Computed values

| Compound | System | Method | Result |
|---|---|---|---|
| second intermediate along the pathway by which HF breaks the W–O bond of WO2(OH)-OWO2OH (a cluster representing WO3) in water | 6 further explicit waters, etchant at 1 mol/L, a path on which the metal first binds the new group; at this point: with the bond whole and a new group other than water on the metal | B3LYP-D4/C-PCM | d(W–O) for the bond to the leaving group 2.282 Å; new W–F bond length 1.941 Å; new bond–leaving group bond angle 75 deg |
| INT3 of HF2⁻ attack on the W-O bond of the WO2(OH)-OWO2OH cluster model of WO3 in aqueous solution | 4 further explicit waters, etchant at 1 mol/L, a path on which the metal first binds the new group; at this point: with the bond whole and a new group other than water on the metal | B3LYP-D4/C-PCM | d(W–O) for the bond to the leaving group 2.307 Å |
| gas-phase protolysis WH2Cp2 + CH3C(O)OH → WH2(CH3C(O)O)Cp + CpH | - | ωB97X-D3(BJ) | r_W–O (new bond in product 1) 2.07 Å; MBO(W–O) for the new bond in the first product 1.04; charge on W in the first product from Hirshfeld population analysis 0.32 e; H-C bond length in the second product (bond formed by the reaction) 1.11 Å; Mayer bond order of the new H-C bond in the second product 0.92 |